{"compound": "amorphous InGaZnO₄ with a low mass density of 5.24 g cm⁻³", "system": "O atom (bonded to 1 In, 1 Ga and 1 Zn; 3.53 Å from the defect) at an O vacancy holding two H (charge +2; as one H on metal and a hydroxyl; the missing O was bonded to 2 Ga and 2 Zn; nearest metals Ga at 1.8 Å, Ga at 1.9 Å, Zn at 2.6 Å, Zn at 3.4 Å and Zn at 3.6 Å)", "method": "r2SCAN", "remark": "not checked against measurements; a learned potential made the glass; includes a lasting rearrangement of the glass; without the cell's charged background, about 0.2 eV higher per unit of positive charge; with the core hole its sign may differ", "initial-state O 1s binding-energy shift (relative to its element's mean in the defect-free film) [eV]": -0.30, "initial-state O 1s binding-energy shift (relative to the same atom without the defect) [eV]": -0.01}